DFT results

With r²SCAN+U+rVV10, we obtain for Fe5Na3O9 (C2/c, No. 15) a bulk elastic modulus of 97 GPa.

With r²SCAN, we obtain for Au3Hf (Pmmn, No. 59) a bulk elastic modulus of 168 GPa.

With r²SCAN, we obtain for LiPd2Cu (P4/mmm) a bulk elastic modulus of 129 GPa.

Calculations on AlCoFe3 (Cm, No. 8) with r²SCAN yield a bulk elastic modulus of 158 GPa.

With r²SCAN, we obtain for Ta7Mo (Cmmm) a bulk elastic modulus of 210 GPa.

Calculations on InScS3 (Fddd, No. 70) with r²SCAN+rVV10 yield a bulk elastic modulus of 60 GPa.

With r²SCAN, we obtain for Fe2YGe2 (I4/mmm, No. 139) a bulk elastic modulus of 113 GPa.

Calculations on Heusler AlHfCo2 with r²SCAN yield a bulk elastic modulus of 162 GPa.